First-principles data

## C20H10N2 (space group #2), pressure: 4.5 GPa
TASK results
mh* (harmonic average over directions): 1.990 m0

## Cd6S2SeTe3 (space group #8), -1% equibiaxial strain in (001)
mTASK results
mh* (harmonic average over directions): 0.342 m0

## Cu4Sb4Se3STe4 (space group Pm), -2% biaxial strain in the (001) plane
rev-vdW-DF2 results
remark: doubtful
mh* (harmonic average over directions): 0.423 m0

## Sr2Sc2O5 (space group #123)
v2-sregTM results
remark: doubtful
mh* (harmonic average over directions): 1.181 m0

## scandium niobate (space group #65), -1.6% uniaxial strain parallel to [100]
r²SCAN results
mh* (harmonic average over directions): 2.016 m0
strain-induced change in total energy: 4.497 meV/atom
uniaxial stress σ (positive in tension): -7.031 GPa

## CsRb2BiO4 (space group I-42m)
r²SCAN results
remark: doubtful
mh* (harmonic average over directions): 4.047 m0

## Ga7P6Sb (space group R3m)
r²SCAN results
remark: doubtful: the gap is so narrow that the bands may be inverted
mh* (harmonic average over directions): 0.219 m0

## CdZn4S3Se2 (space group I-4m2)
r²SCAN results
mh* (harmonic average over directions): 0.389 m0

## CsTlZn2P2 (space group P-3m1)
MS-B86bl results
mh* (harmonic average over directions): 0.206 m0

## SrTi3O7 (space group P21/m), +1% uniaxial strain along [100]
PBEsol results
mh* (harmonic average over directions): 2.228 m0
strain-induced change in total energy: 0.497 meV/atom
uniaxial stress σ (positive in tension): 1.522 GPa

## C12H10CuN12 (space group #2)
rVV10 results
remark: doubtful
mh* (harmonic average over directions): 4.398 m0

## CsSn2Br5 (space group #140), uniaxial ε_[110] = +3%, ε⊥ = 0
PBEsol results
remark: doubtful
mh* (harmonic average over directions): 1.766 m0

## strontium hexafluorozirconate (space group #225), using the SrTiF6 cell parameters
PBEsol results
remark: doubtful
mh* (harmonic average over directions): 5.192 m0

## K2CAs2 (space group #12)
LAK results
mh* (harmonic average over directions): 1.201 m0

## Ba2Sc3GaO8 (space group #143)
r²SCAN results
remark: doubtful
mh* (harmonic average over directions): 2.846 m0

## CdPb4Se5 (space group #139), +1% equibiaxial strain in (110)
r²SCAN results
mh* (harmonic average over directions): 0.239 m0
strain-induced change in total energy: 2.090 meV/atom
avg. in-plane stress (+ = tension): 1.131 GPa

## C20H8N2S4 (space group #4), pressure: 3 GPa
rVV10 results
remark: doubtful
mh* (harmonic average over directions): 1.485 m0

## C22H12O2 (space group #1)
r2SCAN+D3(BJ) results
mh* (harmonic average over directions): 3.620 m0

## β-NaC2N3, using the AgC2N3 cell parameters
r²SCAN results
remark: doubtful
mh* (harmonic average over directions): 2.939 m0

## platinum(II) sulfide (space group #84), strained +0.75% in shear between [100] and [001]
r²SCAN results
remark: doubtful
mh* (harmonic average over directions): 0.699 m0

## post-aragonite CaCO3 (space group Pmmn), at 8 GPa
PBEsol results
mh* (harmonic average over directions): 1.287 m0

## barium aluminum niobate (space group #225), +1% equibiaxial strain in (111)
HSE06 results
remark: doubtful: the result may have an error that comes from the set-up or the analysis
mh* (harmonic average over directions): 1.278 m0

## Ba4ZnO5 (space group #79)
AM05 results
mh* (harmonic average over directions): 1.635 m0

## Mg2Be4Se3Te3 (space group #156)
PBEsol results
mh* (harmonic average over directions): 0.438 m0
arithmetic mean of the Voigt and Reuss shear moduli: 25.68 GPa
modulus of elasticity (Hill average): 66.78 GPa
stiffness matrix element C11: 94.49 GPa
stiffness matrix element C12: 33.90 GPa